Simulation summary

Formula  Space group  System  Theory  Result
TaMoS3Se  P3m1  As substituting for Se (next to 3 Ta), 1 in 6  r²SCAN+D3(BJ)-ATM  DOS within ~0.4 eV of EF 0.360 states/eV per atom
H-phase AlTi2C  -  Pt-for-Al substitution, on 1 of 8 sublattice sites  DFT-r2SCAN  DOS within ~0.4 eV of EF 0.475 states/eV per atom
Ga8InAg6  R-3  neutral antisite Ga on the Ag sublattice, 30-atom supercell  DFT-r2SCAN  DOS within ~0.4 eV of EF 0.277 states/eV per atom
Cu4ZrMg3  R-3m  neutral antisite Zr on the Mg sublattice (14-fold site), 32-atom supercell  DFT-HSE06  DOS within ~0.4 eV of EF 0.386 states/eV per atom
Al4ScLa  Pmma  Cd-for-Al substitution (site 1 of 3), on 1 of 16 sublattice sites  TPSS  DOS within ~0.4 eV of EF 0.601 states/eV per atom
SrPd2GeP  I4mm  Li substituting for Pd, 1 in 10  DFT-HSE06  DOS within ~0.4 eV of EF 0.323 states/eV per atom
cubic ZrFeF6  -  -  r²SCAN+rVV10  DOS within ~0.4 eV of EF 0.503 states/eV per atom; spin polarization P close to the Fermi level -100 %; highest spin magnetic moment among all atomic sites 3.772 μ_B
delta1-molybdenum mononitride  -  -  BEEF-vdW  DOS within ~0.4 eV of EF 0.577 states/eV per atom
CuIr5MoW5  Pm  neutral W vacancy (site 1 of 5), 24-atom supercell  SOGGA  DOS within ~0.4 eV of EF 0.741 states/eV per atom
Ru2B3  P6_3/mmc  -  DFT (LDA)  DOS within ~0.4 eV of EF 0.225 states/eV per atom
CdSb2  I4_122  -  DFT-PBEsol  DOS within ~0.4 eV of EF 0.209 states/eV per atom
Nb2CSe2  P-3m1  neutral Nb self-interstitial, 35-atom supercell  r²SCAN+rVV10  DOS within ~0.4 eV of EF 0.420 states/eV per atom
Ta5TiC5Si  Cm  -  vdW-DF2  DOS within ~0.4 eV of EF 0.340 states/eV per atom
Hf3Ge2  P4/mbm  Ni-for-Hf substitution (4-fold site), on 1 of 18 sublattice sites  r²SCAN+rVV10  DOS within ~0.4 eV of EF 0.594 states/eV per atom
Mo2Ti4Si5  C2/c  Ga-for-Si substitution (next to 4 Mo, 2 Si and 4 Ti), on 1 of 20 sublattice sites  DFT-r2SCAN  DOS within ~0.4 eV of EF 0.459 states/eV per atom
GaTi2C MAX phase  -  Si-for-C substitution, 25% Si doping  DFT-r2SCAN  DOS within ~0.4 eV of EF 0.510 states/eV per atom
AlZn8Mg3  R3m  -  AM05  DOS within ~0.4 eV of EF 0.300 states/eV per atom
RuTi2B2  P4/mbm  -  DFT-HSE06  DOS within ~0.4 eV of EF 0.141 states/eV per atom
Sr3Zn3Al  P-1  neutral Zn-on-Sr antisite (7-fold site), 28-atom cell  DFT-HSE06  DOS within ~0.4 eV of EF 0.536 states/eV per atom
TiPd7  Fm-3m  -  DFT-PBEsol  DOS within ~0.4 eV of EF 1.031 states/eV per atom
V3B2  P4/mbm  -  HSE12s  DOS within ~0.4 eV of EF 0.247 states/eV per atom
G-phase Al12Mn  -  -  DFT (LDA)  DOS within ~0.4 eV of EF 0.299 states/eV per atom
Al3CuRh4  R-3m  neutral Al vacancy (8-fold site), 32-atom supercell  DFT-r2SCAN  DOS within ~0.4 eV of EF 0.455 states/eV per atom
Cu3Pt5  R-3m  Pd-for-Pt substitution (site 2 of 3), 5% Pd doping  DFT-r2SCAN  DOS within ~0.4 eV of EF 0.689 states/eV per atom
Ta5Si3  Fmmm  Ag substituting for Ta (11-fold site), 1 in 20  TM  DOS within ~0.4 eV of EF 0.343 states/eV per atom
MoTiW2Te8  P3m1  neutral W vacancy (site 2 of 2), 36-atom supercell  rev-vdW-DF2  DOS within ~0.4 eV of EF 0.516 states/eV per atom
MoTiS2Te2  P-6m2  Sc-for-Mo substitution, on 1 of 4 sublattice sites  rev-vdW-DF2  DOS within ~0.4 eV of EF 0.740 states/eV per atom
NiAs-type titanium monosulfide  -  Cl-for-S substitution, on 1 of 18 sublattice sites  DFT-HSE06  DOS within ~0.4 eV of EF 0.395 states/eV per atom
Al2GaCa2  C2/m  -  DFT-PBEsol  DOS within ~0.4 eV of EF 0.476 states/eV per atom
GaMg2  P31m  -  DFT-r2SCAN  DOS within ~0.4 eV of EF 0.308 states/eV per atom
rock salt gallium telluride  Fm-3m  Se-for-Te substitution, on 1 of 16 sublattice sites  DFT-PBEsol  DOS within ~0.4 eV of EF 0.375 states/eV per atom
AlCuCo  P3m1  -  DFT-r2SCAN  DOS within ~0.4 eV of EF 0.485 states/eV per atom; spin polarization P close to the Fermi level -27.05 %; highest spin magnetic moment among all atomic sites 1.520 μ_B